Formula  Space group  experimental value  Method  Remark  Result
Fe<sub>2</sub>TaSi  No. 225  -  r2SCAN+rVV10  -  highest magnetic moment on any atom 1.31 μB; μ<sub>0M</sub> 0.00 T; absolute DOS spin polarization at E<sub>F</sub> 0.00 %; FM stabilisation energy against the most favourable competing order -88 meV per magnetic atom
Mo<sub>2</sub>O<sub>5</sub> (dimolybdenum pentoxide)  No. 15  -  HSE06  -  highest magnetic moment on any atom 1.40 μB; μ<sub>0M</sub> 0.00 T; FM stabilisation energy against the most favourable competing order -23 meV per magnetic atom
Co2Al2S5  C2  -  r²SCAN  the magnetic order is undecided  highest magnetic moment on any atom 2.37 μB; μ<sub>0M</sub> 0.19 T; FM stabilisation energy against the most favourable competing order -89 meV per magnetic atom
MnSi  P4/mmm  MnSi (B20, P213): ordered moment = 0.4 μB (for Mn, approximate, low-temperature helical phase); MnSi (P213): saturation magnetisation = 0.188 T (field-induced saturation, low temperature)  r²SCAN  -  highest magnetic moment on any atom 2.54 μB; μ<sub>0M</sub> 0.00 T; absolute DOS spin polarization at E<sub>F</sub> 0.00 %; FM stabilisation energy against the most favourable competing order -79 meV per magnetic atom
LaAgRuO<sub>4</sub>  No. 14  -  r²SCAN  -  highest magnetic moment on any atom 0.88 μB; μ<sub>0M</sub> 0.00 T; FM stabilisation energy against the most favourable competing order -15 meV per magnetic atom
TaMoFe<sub>4</sub>  No. 216  -  r²SCAN  -  highest magnetic moment on any atom 2.53 μB; μ<sub>0M</sub> 1.43 T; absolute DOS spin polarization at E<sub>F</sub> 6 %; FM stabilisation energy against the most favourable competing order 36 meV per magnetic atom
Cu3Fe3Sc5CrO15  P31m  -  r2SCAN+U  the magnetic order is undecided  highest magnetic moment on any atom 3.83 μB; μ<sub>0M</sub> 0.07 T; FM stabilisation energy against the most favourable competing order -186 meV per magnetic atom
Mn<sub>2</sub>Ga<sub>6</sub>P  No. 113  -  r²SCAN  the magnetic order is undecided  highest magnetic moment on any atom 3.29 μB; μ<sub>0M</sub> 0.00 T; absolute DOS spin polarization at E<sub>F</sub> 0.00 %